Calculated properties

At the PW91 level, the (110) face of fluorite-type PtAl2 in Fm-3m (thickness t = 6.3 Å) (remark: doubtful: it includes the strain energy of another functional's geometry) shows a γ_surf of 1.36 J/m².
According to PET-OMAD-S (machine-learned potential), the (001) face of B-Ta2O5 (thickness t = 13.4 Å) has a γ_surf of 1.70 J/m².
According to GGA-PBEsol, the (010) face of ordered ThSi0.5Ge0.5 in Pmc21 (thickness t = 11.7 Å) has a γ_surf of 1.57 J/m².
At the GGA-PBEsol level, the (110) surface of fcc Ca in Fm-3m (9.6 Å film) shows a γ_surf of 0.60 J/m².
According to DFT-LDA, the (100) face of Au3CuSn4 in C2/m (thickness t = 16.1 Å) (remark: doubtful: it includes the strain energy of another functional's geometry) has a γ_surf of 1.33 J/m².
According to DFT-LDA, the (11-20) face of CoNi in R-3m (thickness t = 6.1 Å) (remark: doubtful: it includes the strain energy of another functional's geometry) has a γ_surf of 3.31 J/m².
According to GGA-PBE, the (0001) face of KMo3S3 in P63/m (thickness t = 8.8 Å) (remark: doubtful: it includes the strain energy of another functional's geometry) has a γ_surf of 1.05 J/m².
According to revPBE, the (010) surface of SnGeO4 in P21/c (4.6 Å film) has a γ_surf of 0.69 J/m².